First-principles data

1. Ge3Si2Sn3 (Cm, #8), +1% biaxial strain in the (001) plane: GGA-PBEsol energy relative to the unstrained cell 1.510 meV/atom, mean in-plane stress, positive in tension 0.986 GPa
2. MgY2Ni9 intermetallic (R3m, #160), -0.75% biaxial strain in the (10-10) plane: SevenNet-0 (machine-learned potential) energy relative to the unstrained cell 1.041 meV/atom, mean in-plane stress, positive in tension -1.615 GPa
3. As2In3P (Imm2, #44), +1.6% biaxial strain in the (001) plane: r²SCAN energy relative to the unstrained cell 3.516 meV/atom, mean in-plane stress, positive in tension 1.272 GPa
4. 3C-Ag, +1.5% biaxial strain in the (111) plane: GGA-PBEsol (remark: doubtful: the k-mesh, or the interpolation on it, may be too coarse) energy relative to the unstrained cell 4.127 meV/atom, mean in-plane stress, positive in tension 2.729 GPa
5. As3Ga2In3Sb2 (Imm2, #44), +3% uniaxial strain along [010]: MACE-MPA-0 (machine-learned potential) energy relative to the unstrained cell 4.795 meV/atom, uniaxial stress, positive in tension 1.724 GPa
6. GeMgO3 (R3, #146), -2.4% biaxial strain in the (0001) plane: r²SCAN energy relative to the unstrained cell 16.61 meV/atom, mean in-plane stress, positive in tension -11.61 GPa
7. Nb7Mo intermetallic (P4/mmm, #123), -0.75% biaxial strain in the (110) plane: GFN1-xTB (tight binding) energy relative to the unstrained cell 1.074 meV/atom, mean in-plane stress, positive in tension -1.433 GPa
8. NaGaTe2 (P-4m2), +1% biaxial strain in the (001) plane: vdW-DF-C09 energy relative to the unstrained cell 0.869 meV/atom, mean in-plane stress, positive in tension 0.408 GPa
9. NiCu6Zn intermetallic (P4/mmm, #123), -1.5% biaxial strain in the (001) plane: SevenNet-0 (machine-learned potential) energy relative to the unstrained cell 1.942 meV/atom, mean in-plane stress, positive in tension -1.806 GPa
10. Pd3In7 (Im-3m), +2.4% uniaxial strain along [001]: MACE-MPA-0 (machine-learned potential) energy relative to the unstrained cell 3.457 meV/atom, uniaxial stress, positive in tension 2.048 GPa
11. titanium oxide (TiO) (P-62m, #189), -1.5% biaxial strain in the (0001) plane: PET-OMat-S (machine-learned potential) energy relative to the unstrained cell 6.999 meV/atom, mean in-plane stress, positive in tension -7.084 GPa
12. rubidium tantalum niobium oxide (Rb2TaNbO6) (Imm2, #44), +2.25% shear strain between [010] and [100]: r²SCAN energy relative to the unstrained cell 2.289 meV/atom, shear stress 2.398 GPa
13. Ba3Ge2O6Sr (P-3m1, #164), -2% biaxial strain in the (10-10) plane: PET-OMat-S (machine-learned potential) energy relative to the unstrained cell 1.649 meV/atom, mean in-plane stress, positive in tension -1.399 GPa
14. permingeatite (Cu3SbSe4), -0.75% biaxial strain in the (110) plane: PET-OMAD-S (machine-learned potential) energy relative to the unstrained cell 0.678 meV/atom, mean in-plane stress, positive in tension -0.660 GPa
15. indium gallium telluride (In3GaTe4) (Pmmm, #47), -2.4% uniaxial strain along [010]: PET-OMAD-S (machine-learned potential) energy relative to the unstrained cell 3.428 meV/atom, uniaxial stress, positive in tension -1.744 GPa
16. TiCoCu intermetallic (I4mm, #107), +2.4% biaxial strain in the (001) plane: MACE-MPA-0 (machine-learned potential) energy relative to the unstrained cell 13.22 meV/atom, mean in-plane stress, positive in tension 6.648 GPa
17. Ag8Cu intermetallic (C2/m, #12), +4.5% biaxial strain in the (100) plane: EAM (force field) energy relative to the unstrained cell 29.90 meV/atom, mean in-plane stress, positive in tension 5.927 GPa
18. orthorhombic CsPbBr3 (Pnma), +1% uniaxial strain along [001]: r²SCAN energy relative to the unstrained cell 0.184 meV/atom, uniaxial stress, positive in tension 0.177 GPa
19. strontium lanthanum tungsten oxide (Sr2LaWO6) (C2/m, #12), -1% biaxial strain in the (001) plane: CHGNet 0.3.0 (machine-learned potential) energy relative to the unstrained cell 0.980 meV/atom, mean in-plane stress, positive in tension -1.004 GPa
20. magnesium scandium oxide (Mg2Sc6O) (Fm-3m, #225), -1.5% biaxial strain in the (110) plane: PET-OMat-S (machine-learned potential) energy relative to the unstrained cell 3.890 meV/atom, mean in-plane stress, positive in tension -1.981 GPa
21. WIr5 (Amm2), +1.2% biaxial strain in the (100) plane: PET-MAD-S 1.6 (machine-learned potential) energy relative to the unstrained cell 7.499 meV/atom, mean in-plane stress, positive in tension 6.678 GPa
22. magnesium titanium oxide (Mg2TiO4) (Imma, #74), -2.4% biaxial strain in the (010) plane, other dimensions held: r²SCAN (remark: doubtful: two programs disagree under PBEsol) energy relative to the unstrained cell 15.34 meV/atom
23. Zr2IrRu3 (R-3m), -0.75% biaxial strain in the (0001) plane: PET-OMAD-S (machine-learned potential) energy relative to the unstrained cell 2.223 meV/atom, mean in-plane stress, positive in tension -2.967 GPa
24. Ti6CoS2 (P-62m), +5.4% shear strain between [0001] and [1-100]: SevenNet-l3i5 (machine-learned potential) energy relative to the unstrained cell 7.785 meV/atom, shear stress 3.209 GPa